Calculated properties

## MgPb(110) surface in P4/mmm, 15.7 Å film
PBE results
workfunction: 3.77 eV